Within MACE-MPA-0 (machine-learned potential), Sn8C7Ge [P3m1, #156] (remark: doubtful: it includes the strain energy of another functional's geometry) is found to have an energy of formation of 0.7 eV/atom.
A free-standing 2D crystal of Ga2SeS was studied in WC, where its energy of formation equals -0.5 eV/atom.
Ba2Ag2CSe [P-6m2, #187] was studied in PET-MAD-S 1.6 (machine-learned potential), where its energy of formation equals -0.2 eV/atom.
Sc2TaBiO8 [I-4, #82] was studied in vdW-DF2 (remark: doubtful: it includes the strain energy of another functional's geometry), where its energy of formation equals -2.7 eV/atom.
Within PBE+D3(BJ), BiSbSe3 [Pnma] is found to have an energy of formation of -0.3 eV/atom.
GeAlAsSe [P4/mmm, #123] was studied in PET-OMat-S (machine-learned potential), where its energy of formation equals -0.2 eV/atom.
W3Mo3Co7 [R3m, #160] was studied in PBE (remark: doubtful: it includes the strain energy of another functional's geometry), where its energy of formation equals 0.0 eV/atom.
Within PBE+D3(BJ), Nb3VSe8 [P3m1, #156] is found to have an energy of formation of -0.8 eV/atom.
Within LDA, K2SrSnCl6 [P4/mmm] (remark: doubtful: it includes the strain energy of another functional's geometry) is found to have an energy of formation of -1.9 eV/atom.
Within MS2, Hf4ZnPbC2 [P-6m2, #187] (remark: doubtful: it includes the strain energy of another functional's geometry) is found to have an energy of formation of -0.6 eV/atom.
Within PBE, Zn3InScO6 [R3m, #160] is found to have an energy of formation of -1.9 eV/atom.
Within PET-OMat-S (machine-learned potential), Sr3Nb2S7 [C2/m] is found to have an energy of formation of -1.4 eV/atom.
Within PBEsol, AgInV2O6 [P4/mmm, #123] is found to have an energy of formation of -1.7 eV/atom.
ZrTiSe4 [P-3m1, #164] was studied in PBE (remark: doubtful: it includes the strain energy of another functional's geometry), where its energy of formation equals -1.2 eV/atom.
Within r2SCAN, LaMnAg2 [P4/mmm, #123] (remark: doubtful: it includes the strain energy of another functional's geometry) is found to have an energy of formation of -0.1 eV/atom.
Within PBE, Mg2Zn3O5 [Cm, #8] (remark: doubtful: it includes the strain energy of another functional's geometry) is found to have an energy of formation of -2.0 eV/atom.
Within PBE, VIrSb [Pbca, #61] is found to have an energy of formation of 0.0 eV/atom.
Pt2GeSi [P2_1/m, #11] was studied in r²SCAN+rVV10, where its energy of formation equals -0.6 eV/atom.
BaNb3O6 [R3m, #160] was studied in PBE, where its energy of formation equals -2.1 eV/atom.
In the lab, TiN (Fm-3m) shows a formation enthalpy of -337.86 kJ/mol (298 K). Within PET-OMAD-S (machine-learned potential), TiN (titanium mononitride) [P6_3/mmc, #194] is found to have an energy of formation of -1.9 eV/atom.
Within PBEsol, ScAl2BiO6 [R3, #146] is found to have an energy of formation of -2.7 eV/atom.
When Li3PO4 (phase not stated) is measured, the formation enthalpy is -2095.8 kJ/mol (298.15 K). Within PBE, Li3PO4 (trilithium phosphate) [I4/mmm, #139] is found to have an energy of formation of -1.9 eV/atom.
Sm2NiPtO6 [P2_1/c, #14] was studied in PBE+U, where its energy of formation equals -2.5 eV/atom.
CsCl-type CaPd was studied in PBE, where its energy of formation equals -0.7 eV/atom.